Calculated properties

HgCd2S3 (space group Cc), S on Hg's site; HSE06 hybrid DFT (remark: further charges may be stable); transition level above valence band (+2/+1) 0.11 eV; transition level below conduction band (+2/+1) 1.41 eV; transition level above valence band (+1/0) 0.80 eV; transition level below conduction band (+1/0) 0.72 eV
15R-SiC, substitutional As impurity at the Si site, Wyckoff position 3a (0, 0, 0.27); r2SCAN with HSE06 band edges; transition level above valence band (+1/0) 2.81 eV; transition level below conduction band (+1/0) 0.05 eV [experiment: SiC (4H, P63mc): defect level below the conduction band 127 meV (for As, donor, cubic site), defect level below the conduction band 67 meV (for As, donor, hexagonal site, Hall effect)]